First-principles data

With GGA-PBEsol, we obtain for Ta5V3 (P4/mmm) a density of states within about 0.2 eV of the Fermi level of 1.578 states/eV per atom.
Calculations on V3Mn4Si (Pmmm) with GGA-PBEsol yield a density of states within about 0.2 eV of the Fermi level of 0.693 states/eV per atom, a spin polarisation near the Fermi level of -29.31 % and a largest spin moment on one atom of 0.360 μB.
With OFR2, we obtain for trizinc diantimonide (Zn3Sb2) (R-3c) a density of states within about 0.2 eV of the Fermi level of 0.068 states/eV per atom.
With LDA, we obtain for OsTa4 (I4/m) a density of states within about 0.2 eV of the Fermi level of 0.592 states/eV per atom.